1. α-cristobalite SiO<sub>2</sub>(101) with 4.9 single Si-OH groups per nm², reaction Ga-O-H* + Hf(NMe2)4 → Ga-O-Hf(NMe2)3* + HNMe2 (next cycle's ligand exchange; following O-H* + GaMe3 → O-GaMe2* + CH4 and then O-GaMe2* + H2O → O-GaMe(OH)* + CH4 and then O-GaMe(OH)* + H2O → O-Ga(OH)2* + CH4; the grafted Ga is bonded to one O and one OH of the surface), lateral cell area of 1.63 nm²: RPBE//r²SCAN+rVV10 (remark: r2SCAN+rVV10 missed its lab check on barriers; a barrierless path may exist; a lower path may exist; other bonds change too) barrier height with respect to the start of the path 0.38 eV, E<sub>TS</sub> relative to separated reactants -0.06 eV, reverse activation barrier measured from the adsorbed final state 0.83 eV, energetic span δE, max(E<sub>j</sub> − E<sub>i</sub>) with state j after state i, desorption included 0.54 eV
2. bare Si(001)(2×1) in a four-dimer periodic model, reaction SiHCl3(g) → SiHCl2* + Cl* (dissociative adsorption; the two halves go to the two atoms of one dimer) at whichever two nearby dimer atoms give the lowest path (bare Si and bare Si), lateral cell area of 1.18 nm²: rev-vdW-DF2//r²SCAN+rVV10 (remark: r2SCAN+rVV10 missed its lab check on barriers) energy barrier measured from the adsorbed state 0.16 eV, E<sub>TS</sub> relative to separated reactants -0.24 eV, activation energy of the reverse reaction 2.06 eV, overall reaction barrier, maximum energy rise from any state to a subsequent state 0.16 eV